compound, space group, method, result
CaAu11Sn, C2/m, r²SCAN, ε_2^inter(0.5 eV) 108; ε_2^inter(0.75 eV) 70; ε_2^inter(1 eV) 47; ε_2^inter(1.25 eV) 34; ε_2^inter(1.5 eV) 23; ε_2^inter(2 eV) 11
V₅Cr₃, P4/mmm, r²SCAN, ε_2^inter(0.5 eV) 33; ε_2^inter(0.75 eV) 15; ε_2^inter(1 eV) 17; ε_2^inter(1.25 eV) 23; ε_2^inter(1.5 eV) 28; ε_2^inter(2 eV) 28
ZnIn12Bi3, P4/mmm, r²SCAN, ε_2^inter(0.5 eV) 236; ε_2^inter(0.75 eV) 122; ε_2^inter(1 eV) 72; ε_2^inter(1.25 eV) 54; ε_2^inter(1.5 eV) 35; ε_2^inter(2 eV) 22
Y₂AgGa₂, C2/m, r²SCAN, ε_2^inter(3 eV) 8.9; ε_2^inter(5 eV) 9.1
TiPd2Pt9, P4/mmm, r²SCAN, ε_2^inter(0.5 eV) 152; ε_2^inter(0.75 eV) 112; ε_2^inter(1 eV) 68; ε_2^inter(1.25 eV) 50; ε_2^inter(1.5 eV) 41; ε_2^inter(2 eV) 27
YIrAs, P-62m, r²SCAN, ε_2^inter(0.5 eV) 30; ε_2^inter(0.75 eV) 36; ε_2^inter(1 eV) 27; ε_2^inter(1.25 eV) 16; ε_2^inter(1.5 eV) 19; ε_2^inter(2 eV) 16
Ca₂Pd₃As₅, Ibam, r²SCAN, ε_2^inter(0.5 eV) 72; ε_2^inter(0.75 eV) 36; ε_2^inter(1 eV) 31; ε_2^inter(1.25 eV) 25; ε_2^inter(1.5 eV) 25; ε_2^inter(2 eV) 15
Ba₂Hg₃Sn, Cm, r²SCAN, ε_2^inter(0.5 eV) 25; ε_2^inter(0.75 eV) 25; ε_2^inter(1 eV) 25; ε_2^inter(1.25 eV) 33; ε_2^inter(1.5 eV) 26; ε_2^inter(2 eV) 20